Task: estimate the CCSD(T)//ωB97X-D3(BJ) result for the gas-phase dissociative electron attachment e⁻ + SbH(NHMe)2 → Sb(NHMe)2 + H⁻ (remark: not checked against measurements).
Answer: 0 K thermochemical threshold energy 2.04 eV

Q: What does r2SCAN+rVV10 give for the etch step (*O)2Si(CH3)2 + HCl(g) → (*O)SiCl(CH3)2 + *OH (HCl breaking the Si-O back bond) on amorphous SiO2 with 4.1 × 10¹⁴ Si-CH3 groups/cm² (at the Si that starts bonded to O at 1.64, O at 1.65, C at 1.84 and C at 1.85 Å, whose 1.65 Å bond breaks, 1.45 nm² cell) (remark: one patch of a glass that a learned potential made; one site of one small amorphous model)?
A: The slab HOMO energy vs. vacuum before the reaction step is -7.25 eV, the E_LUMO − E_vac of the slab before reaction is -1.11 eV and the outward dipole moment of the cell at the TS relative to the unreacted surface is -0.35 e Å.

Task: estimate the ωB97M-V//PBE0-D3(BJ) result for the gas-phase reaction WCl3(OH)3 → WCl2(OH)3 + Cl.
Answer: bond dissociation enthalpy at 298 K 223.5 kJ mol⁻¹, Gibbs energy change on reaction at 298 K and 1 bar 181 kJ mol⁻¹, Gibbs energy change on reaction at 500 K and 1 bar 152 kJ mol⁻¹ and Gibbs energy change on reaction at 700 K and 1 bar 123 kJ mol⁻¹

Q: What does rev-vdW-DF2 give for the band of the symmetric N-H stretch of NH2 bonded to N and Ru (one mode per cell) at the reacting site after the step N2H4 → NHNH2* + H* (N2H4 dissociates at a bond to H) on bare Ru(0001) (1.0 nm² cell) (remark: the product may have lower forms)?
A: The mean internuclear distance r of the bonds taking part in the stretch is 1.031 Å.

Q: What does transition-state theory on rev-vdW-DF2//r2SCAN+rVV10 give for MoOCl4 adsorbed on a full inhibitor layer of 3-hexyne (bound by hexyne → C6H9* + ½ H2; 3.3 per nm²), less one molecule per cell, on bare (110) face of molybdenum (1.54 nm² cell, gas at 10 Pa) (remark: not checked against measurements; with estimated vibrations)?
A: The log10 of the equilibrium fractional coverage by the intact molecule at 400 °C, ignoring reactions is 0.0.

Task: estimate the DFT (r2SCAN) result for silicon (Fd-3m) (in compression along [100], other stresses relaxed).
Answer: ε_trans along [010] at ε_axial = −24% 9.2 % and ε_trans along [010] at ε_axial = −26% 10.1 %

Task: estimate the PBEsol on HSE06 geometries result for Sn on Ga's site next to interstitial O in InGaZnO4 (P2/m) (Ga and Zn ordered in rows, charge 0, spin 1/2, about C1 symmetry, nucleus: In with 6 O at 2.14 to 2.22 Å, 4.04 Å from the atom with the most spin) (remark: this charge is never the stable one).
Answer: CQ(¹¹⁵In) 155 MHz and local spin population from Voronoi analysis 0.002 electrons

Task: estimate the r2SCAN + transition-state theory with a kT/h prefactor result for regular indium-oxygen bond near the interface of amorphous Al2O3 on amorphous In3GaZn2O8 (3.3 Å into the amorphous In3GaZn2O8 from interface 2, total charge 0, reaction: In-O + H2O → In-OH + H-O) (remark: one path at one site in one model; an end point may not be fully relaxed; not checked against measurements).
Answer: base-10 logarithm of the zero-point-corrected forward rate in s⁻¹ at 125 °C 10.2, base-10 logarithm of the zero-point-corrected forward rate in s⁻¹ at 400 °C 11.5, log10 of the ZPE-corrected reverse rate constant in s⁻¹ at 125 °C 5.7 and log10 of the ZPE-corrected reverse rate constant in s⁻¹ at 400 °C 8.9

Q: What does a collision-limit estimate on r2SCAN-D4//PBE0-D3(BJ) give for the gas-phase reaction [Mg(SMe)2]2 → 2 Mg(SMe)2 (remark: not checked against measurements)?
A: The upper limit of log10 k∞ (k∞ in s⁻¹) at 200 °C is -3.9, the upper limit of log10 k∞ (k∞ in s⁻¹) at 300 °C is 0.1 and the upper limit of log10 k∞ (k∞ in s⁻¹) at 400 °C is 3.0.

Task: estimate the TASK result for In-site W near the a-HfO2/a-In3GaZn2O8 interface (3.0 Å into the amorphous In3GaZn2O8 from interface 1) (remark: one site in one model; the glass itself may hold the carrier; the same calculation in HSE06 missed its lab check).
Answer: Et − Ev (+3/+2), a-In3GaZn2O8 1.43 eV

Task: estimate the ωB97M-V//ωB97X-D3(BJ) result for gaseous RuH (name: ruthenium monohydride).
Answer: spin multiplicity of the ground state 4

Q: What does rev-vdW-DF2 give for cyclo[CH2CH2CH2CH2CH2CH] adsorbed on Rh(211)?
A: The closest C(ads)–Rh(surf) contact is 2.09 Å, the closest H(ads)–Rh(surf) contact is 1.88 Å, the C–H bond length in the adsorbate is 1.17 Å and the longest C-C bond length in the adsorbate is 1.54 Å.

Task: estimate the HISS result for an O vacancy near the interface of SiO2 on Si(001) (0.0 Å into the Si from interface 1, total charge 0, reaction: Si-Si + HF → Si-F + H-Si) (remark: one path at one site in one model; an end point may not be fully relaxed; the path dips below its end; not checked against measurements).
Answer: final-state energy relative to the isolated neutral site and gas-phase HF -0.12 eV

Q: What does RPBE//r2SCAN+rVV10 give for the etch step NF3(g) → F (on 1 Hf) + NF2 (on 1 Hf) (NF3 breaking its N-F bond) on m-HfO2(-111), clean surface (1.31 nm² cell) (remark: not checked against measurements)?
A: The binding energy of the reactant on the surface before reaction (negative if bound) is 0.19 eV.

Q: What does LAK + Boltzmann transport with a constant relaxation time give for In1 Ni2 Y2 (P4/mbm) (r2SCAN structure) (remark: the same calculation in r2SCAN missed its lab check on Hall coefficients for a constant mean free path; a component's sign depends on the scattering that is assumed)?
A: The ordinary Hall coefficient R0 at 295 K in a weak field parallel to a (negative for electron-like carriers) is -1.08 ×10⁻¹⁰ m³/C, the RH (ordinary, B → 0, B ∥ c, T = 295 K, negative if electron-like) is -1.26 ×10⁻¹⁰ m³/C and the orientation-averaged normal Hall coefficient at 295 K (low field, negative for n-type conduction) is -1.14 ×10⁻¹⁰ m³/C.

Task: estimate the transition-state theory on ωB97M-V//r2SCAN+rVV10 result for the reaction Si-H* + HfCl4 → Si-HfCl3* + HCl on fully H-covered 4H-SiC(0001) with one adatom on each top Si site (0.98 nm² cell, gas at 10 Pa) (remark: r2SCAN+rVV10 missed its lab check on sticking probabilities; on the hexagonally stacked one of this polytype's two terraces; with estimated vibrations).
Answer: log10 of the forward rate constant from the adsorbed state (s⁻¹) at 250 °C -15.9